Q: What does PBEsol (partly with r2SCAN force constants) + T-matrix and Boltzmann transport give for S on the P site (S<sub>P</sub>) in cubic boron phosphide (q = +1, without phonon-carrier scattering) (remark: the same calculation in r2SCAN missed its lab check on dopants that give free carriers)?
A: The κ<sub>ph</sub> (T = 300 K, n<sub>def</sub> = 1 × 10¹⁷ cm⁻³) is 496 W/mK, the phononic thermal conductivity at room temperature with 1 × 10¹⁸ defects per cubic centimeter is 495 W/mK, the lattice thermal conductivity κ<sub>l</sub> (300 K, 1e19 defects/cm³) is 493 W/mK, the 300 K lattice thermal conductivity at a defect density of 1E20 cm-3 is 476 W/mK and the lattice thermal conductivity at room temperature for a defect concentration of 1 × 10²¹ cm⁻³ is 372 W/mK.

Q: What does r²SCAN give for the (-201) twin boundary in monoclinic ZrO2 (remark: not checked against measurements)?
A: The work of separation is 1.84 J/m2.

Q: What does r2SCAN+rVV10 give for molybdenum cluster (n = 2) on a bare InP(110) substrate (lowest-energy configuration found, surface reaction allowed) (remark: an atom lies within the surface; it reacts with the surface, and a lower structure may well be missing)?
A: The min. d(Mo–Mo), intracluster is 2.24 Å, the shortest interatomic distance to P in the surface is 2.43 Å, the sum of the Bader charges of the cluster atoms is 1.10 e, the net Hirshfeld spin moment of the cluster is 0.0 μ_B and the adhesion energy of the cluster to the support, without cluster relaxation energy (positive = attractive) is 5.65 eV.

Task: estimate the B2GP-PLYP-D3(BJ)//ωB97X-D3(BJ) result for gaseous BN (name: boron mononitride).
Answer: ionization energy (adiabatic) 11.23 eV and adiabatic EA 3.03 eV

Task: estimate the scalar-relativistic r2SCAN result for a two-atom system of uncharged Be and Ge in free space (lowest electronic state obtained, classical binary collision, repulsive part of the potential only, germanium on beryllium at rest, incident energy in the lab frame) (remark: not checked against measurements).
Answer: nuclear contribution to the stopping cross section at 906 eV 341 eV Å², nuclear contribution to the stopping cross section at 2718 eV 535 eV Å², nuclear contribution to the stopping cross section at 9059 eV 753 eV Å² and nuclear contribution to the stopping cross section at 27177 eV 875 eV Å²

Task: estimate the ωB97M-V/SMD//B3LYP-D4 result for the intermediate in the aqueous cleavage of the Si-O bond of Si(OH)2-O in the ring Si(OH)2O(SiH2O)4 (a cluster model of SiO2) by F⁻ (3 further explicit waters, etchant at 1 mol/L, associative path; at this point: adduct).
Answer: Wiberg bond index of the Si–O bond to the leaving group 0.53, IAO partial charge of the central Si 1.90 e, net atomic charge of the leaving O from IAO population analysis -1.01 e and Wiberg bond order of the new Si–F bond 0.46

Task: estimate the RPBE ΔSCF on r2SCAN+rVV10 geometries result for a surface Ru atom (bonded to 9 Ru, and to Cl and Ta of the adsorbate; 0.1 Å above the adsorbate-free surface's top heavy atom; one of 2 alike) beside intact adsorbed TaCl5 on pristine ruthenium (0001) substrate (surface coverage 0.99 nm⁻²) (remark: its lab check passed, but had no case like this).
Answer: Ru 3d5/2 XPS peak position on a Fermi-referenced binding-energy scale calibrated with one measured line 279.77 eV and XPS chemical shift of Ru 3d5/2 from the substrate component -0.23 eV

Task: estimate the DD-PBE0 on HSE06 geometries result for Ta in an interstitial position (Ta<sub>i</sub>) in silicon (charge +1, spin 1, about C3v symmetry, nucleus: Si with 4 Si at 2.34 to 2.46 Å and 1 Ta at 2.81 Å, 2.81 Å from the atom with the most spin, mean of 3 alike) (remark: the ground state is unsure; sensitive to the k-mesh).
Answer: spin density integrated over the atom's Voronoi cell 0.059 electrons

Q: What does r²SCAN give for B on Si's site next to interstitial H in Si2N2O (space group Cmc21) (charge 0) (remark: such values missed their lab check)?
A: The Si 2p binding energy shift relative to defect-free bulk in the initial-state approximation (single atom 3.8 Å from the defect centre) is -0.15 eV, the N 1s binding energy shift relative to defect-free bulk in the initial-state approximation (single atom 3.8 Å from the defect centre) is 0.01 eV, the O 1s binding energy shift relative to defect-free bulk in the initial-state approximation (single atom 3.9 Å from the defect centre) is 0.12 eV and the N 1s binding energy shift relative to defect-free bulk in the initial-state approximation (single atom 4.2 Å from the defect centre) is -0.13 eV.

Task: estimate the r2SCAN+rVV10//rev-vdW-DF2 result for C2H2 adsorbed on Si/Ti-terminated Ti5Si3(0001) (remark: the same calculation in rev-vdW-DF2 missed its lab check; run without spin, with rev-vdW-DF2's change with spin added; the program warned about an electronic state).
Answer: adsorption energy E<sub>ads</sub> (negative = bound) -4.62 eV and E<sub>f</sub> (vs. CH<sub>4</sub>(g), H<sub>2</sub>(g)) 0.28 eV

Task: estimate the PBEsol on HSE06 geometries result for N in an interstitial position (N<sub>i</sub>) in monoclinic HZO (space group Pc) (polar orthorhombic phase, Hf and Zr in alternate (001) planes, charge 0, spin 1/2, about C1 symmetry, nucleus: N with 1 O at 1.34 Å, 1 Hf at 2.11 Å and 2 Zr at 2.12 to 2.89 Å, part of the defect and with the most spin).
Answer: ¹⁴N Fermi contact hyperfine constant 15.7 MHz, axial part b of the ¹⁴N hyperfine interaction (A∥ = a<sub>iso</sub> + 2b) 32.8 MHz, e²Qq/h (¹⁴N) -5.69 MHz and spin density integrated over the atom's Voronoi cell 0.621 electrons

Q: What does CCSD(T)//ωB97X-D3(BJ) give for the gas-phase ion-pair dissociation e⁻ + WH<sub>2</sub>F → WHF⁺ + H⁻ + e⁻ (remark: not checked against measurements)?
A: The thermochemical threshold at 0 K is 10.59 eV.

Q: What does r²SCAN give for a Zn atom (bonded to 4 O; 3.19 Å from the defect) at an O vacancy holding two H (charge +2; as one H on metal and a hydroxyl; the missing O was bonded to 2 Ga and 2 Zn; nearest metals Ga at 1.8 Å, Ga at 1.9 Å, Zn at 2.6 Å, Zn at 3.4 Å and Zn at 3.6 Å) in low-density amorphous InGaZnO<sub>4</sub> (5.24 g/cm³) (remark: such values missed their lab check; a learned potential made the glass; includes a lasting rearrangement of the glass; the sign means little, as η is near 1)?
A: The QCC C_Q for Zn-67 is -33.0 MHz and the asymmetry parameter of the nuclear quadrupole interaction is 0.92.

Q: What does scalar-relativistic r2SCAN give for a two-atom system of uncharged Na and Ti in free space (lowest-lying electronic state obtained)?
A: The energy of the highest occupied orbital at an internuclear distance of 0.9 Å is -3.30 eV, the energy of the highest occupied orbital at an internuclear distance of 1 Å is -3.18 eV, the energy of the highest occupied orbital at an internuclear distance of 1.1 Å is -2.95 eV, the energy of the highest occupied orbital at an internuclear distance of 1.2 Å is -3.02 eV, the energy of the highest occupied orbital at an internuclear distance of 1.3 Å is -2.96 eV and the energy of the highest occupied orbital at an internuclear distance of 1.4 Å is -3.26 eV.

Task: estimate the BEEF-vdW on rescaled rev-vdW-DF2 geometries result for a single boron atom substituted into the copper lattice 1.2 Å beneath the (110) face (B displaced from the lattice site after relaxation) (remark: the same calculation in rev-vdW-DF2 missed its lab check on pure metals; a whole plane shifted sideways, so it may depend on the slab's size).
Answer: energy change on replacing one copper atom with boron drawn from gaseous BH<sub>3</sub> less 3/2 H<sub>2</sub>, the removed atom going to solid copper 0.63 eV

Task: estimate the rev-vdW-DF2 result for CHOH* → CH* + OH* on Si-terminated Mo<sub>5</sub>Si<sub>3</sub>(110) (remark: not checked against measurements).
Answer: reaction energy E<sub>rxn</sub>, non-interacting separate adsorbates -1.46 eV